At the harmonic transition-state theory on RPBE//rev-vdW-DF2 level, the reaction Ru(cymene)(chd)* → Ru(cyclo[CH2CHCHCHCHCH])(cymene)* + H* on Ru(10-15) precovered with 5.9 CO per nm² (1.69 nm² cell, chd: 1,3-cyclohexadiene, cymene: p-cymene) (remark: the barrier may be too high, as the path starts above the reactants' lowest state; any barrier to entering the layer is left out; may be too fast, as any rise to the separated fragments isn't counted) shows a log10(reaction probability per collision from the gas) at 300 °C, site blocking by the layer ignored of -22.8.
According to harmonic transition-state theory on rev-vdW-DF2, (CH₃)₂NNH₂* → CH₃N(CH₂)NH₂* + H* on Ir(111) precovered with 2.9 PF₃/nm² (in-plane cell area 1.03 nm²) (remark: this method missed its lab check on clean surfaces' barriers; any barrier to entering the layer is left out; may be too fast, as any rise to the separated fragments isn't counted) has a log10(reaction probability per collision from the gas) at 300 °C, site blocking by the layer ignored of 0.0.